Computed values

Crystal; Space group; Theory; d_avg (Lu site to first-shell neighbours) [angstrom]
Lu2AgP2O; C2/m; r2SCAN; 2.220